DFT results

At the HSE06 ΔSCF on r2SCAN+rVV10 geometries level, a C atom (bonded to 3 H and C; one of 2 alike) of intact adsorbed AlMe2(OiPr) on bare monoclinic HfO2(-111) (coverage 0.76 per nm²) (remark: not checked against measurements) shows a core-level C 1s binding-energy shift (relative to C bonded to 3 H and C in gaseous AlMe2(OiPr)) of -0.36 eV. According to HSE06 ΔSCF on r2SCAN+rVV10 geometries, a C atom (in a molecule with no bond to the surface; bonded to 3 H and Hf; one of 2 alike) of intact adsorbed HfCp2Me2 on α-cristobalite SiO2(101) with 4.9 single silanols per nm² (coverage 0.61 per nm²) (remark: not checked against measurements) has a core-level C 1s binding-energy shift (relative to C bonded to 3 H and Hf in gaseous HfCp2Me2) of -0.27 eV. According to PBEsol ΔSCF on r2SCAN+rVV10 geometries, a C atom (in C2H6N; bonded to 3 H and N; one of 2 alike) of reacted Hf(NMe2)4 (split into C6H17HfN3 (on N and Si), H (on N) and C2H6N (on Si)) on clean β-Si$_3$N$_4$(10-10) slab (coverage 0.76 per nm²) (remark: not checked against measurements; other products may be lower) has a core-level C 1s binding-energy shift (relative to C bonded to 3 H and N in gaseous Hf(NMe2)4, a mean over 8 such atoms) of 0.61 eV.